Calculated properties

Formula	Symmetry	measured	Functional	Result
Co3Sn6RuTe6	R-3	-	r2SCAN meta-GGA	D_calc 7.47 g/cm3; decomposition energy (negative if stable) 24 meV/atom; cohesive energy 3.56 eV per atom; D(E_F) 0.41 per eV per atom
Hf5Hg2B8	P-3m1	-	r2SCAN meta-GGA	D_calc 12.60 g/cm3; cohesive energy 6.35 eV per atom; D(E_F) 0.113 per eV per atom
Zr7RhCdIn	P4/mmm	-	r2SCAN meta-GGA	D_calc 7.56 g/cm3; decomposition energy (negative if stable) 42 meV/atom; cohesive energy 5.16 eV per atom; D(E_F) 0.82 per eV per atom
Ca4Bi2O	I4/mmm	-	r2SCAN meta-GGA	D_calc 5.33 g/cm3; decomposition energy (negative if stable) -59 meV/atom; cohesive energy 3.98 eV per atom
Ni2TiIn	Pmma	-	r2SCAN meta-GGA	D_calc 8.13 g/cm3; decomposition energy (negative if stable) 115 meV/atom; cohesive energy 4.37 eV per atom; D(E_F) 0.76 per eV per atom
Cs3NaPt2Te6	C2/m	-	r²SCAN+rVV10	D_calc 6.45 g/cm3; decomposition energy (negative if stable) 160 meV/atom; cohesive energy 3.26 eV per atom
RbTl2I3	P-3m1	-	r2SCAN meta-GGA	D_calc 6.06 g/cm3; decomposition energy (negative if stable) 23 meV/atom; cohesive energy 2.50 eV per atom
Ca2NiSi2	C2/m	-	r2SCAN meta-GGA	D_calc 3.22 g/cm3; cohesive energy 4.18 eV per atom; D(E_F) 0.522 per eV per atom
OsIrSiP7	P1	-	r2SCAN meta-GGA	D_calc 6.56 g/cm3; decomposition energy (negative if stable) 34 meV/atom; cohesive energy 4.89 eV per atom
schafarzikite-type NiSb2O4	-	-	r²SCAN+U	D_calc 5.75 g/cm3; decomposition energy (negative if stable) -28 meV/atom
wurtzite BeS	P63mc	BeS (ZnS type, F-43m): density = 2.36 g/cm³; BeS (zincblende, F-43m): cohesive energy = 200.8 kcal/mol	r²SCAN+rVV10	D_calc 2.37 g/cm3; cohesive energy 4.71 eV per atom
Mo7Se20	P3	-	r²SCAN+rVV10	D_calc 5.43 g/cm3; decomposition energy (negative if stable) 43 meV/atom; cohesive energy 4.08 eV per atom
V4W5S	Cmcm	-	DFT (PBEsol)	D_calc 13.46 g/cm3; decomposition energy (negative if stable) 27 meV/atom; D(E_F) 0.47 per eV per atom
MgTi2N3	P-3m1	-	r2SCAN meta-GGA	D_calc 4.65 g/cm3; decomposition energy (negative if stable) -1 meV/atom; cohesive energy 5.94 eV per atom; D(E_F) 0.25 per eV per atom
Sr2Bi2HfTa2O12	Pc	-	r²SCAN+rVV10	D_calc 8.51 g/cm3; decomposition energy (negative if stable) 8 meV/atom; cohesive energy 6.43 eV per atom
Mg2NCl	R-3m	-	r2SCAN meta-GGA	D_calc 2.92 g/cm3; decomposition energy (negative if stable) 5 meV/atom; cohesive energy 3.76 eV per atom